DFT results

At the RPA@r²SCAN level, TaNbP2 (Pm) shows an energy of mixing from TaP and NbP in the Cmcm structure of -0.690 meV/atom.